First-principles data

Q: What does r2SCAN give for Li₂In [Cmcm, No. 63]?
A: The L* is 73, the CIELAB a* is 7, the b* is -1 and the CIELAB chroma C* is 7.

Task: estimate the r2SCAN result for Bi₄MnS₇ [C2/m, No. 12].
Answer: me* 0.26 m_e